bare Mo(110), inhibitor layer of butyltrihydroxysilane (bound by Si(nBu)(OH)3 → SiC4H11O3* + ½ H2), 1.54 nm² cell
functional: r2SCAN+rVV10
remark: this method missed its lab check on layers' densities and losses
reaction energy per added molecule (from 0 to 0.7 per nm²): -2.73 eV
reaction energy per added molecule (from 0.7 to 1.3 per nm²): -2.83 eV
reaction energy per added molecule (from 1.3 to 2 per nm²): -2.87 eV
reaction energy per added molecule (from 2 to 2.6 per nm²): -2.90 eV
reaction energy per added molecule (from 2.6 to 3.3 per nm²): -2.87 eV
reaction energy per added molecule (from 3.3 to 3.9 per nm²): -2.87 eV